## alpha-aluminum oxide, point defect Mn_Al, charge -1, spin 5/2, about C3 symmetry, nucleus: Mn with 6 O at 1.99 to 2.21 Å, part of the defect and with the most spin
PBEsol on HSE06 geometries results
remark: not checked against measurements
⁵⁵Mn quadrupole coupling constant C_Q: 30.1 MHz